Computed values

Crystal	Space group	System	Method	Remark	max. power factor/τ (T = 300 K) [×10¹⁰ W/(m K² s)]	max. power factor/τ (T = 600 K) [×10¹⁰ W/(m K² s)]	max. power factor/τ (T = 900 K) [×10¹⁰ W/(m K² s)]
Ca5As3F	I4/mcm	electrons	r2SCAN + SOC	-	11	29	42
SbSiSe3	R-3, no. 148	p-type conduction	r2SCAN + SOC	The undoped crystal's own electrons and holes change the coefficient by 10 μV/K or more up to 10¹⁹ per cm³ at 900 K, and the second set's often at heavier doping and lower temperature too. Those values hang on the gap, and on giving electrons and holes the same relaxation time. r2SCAN usually makes a gap too narrow. HSE06 gives these bands a gap of 0.89 eV	5.3	16	32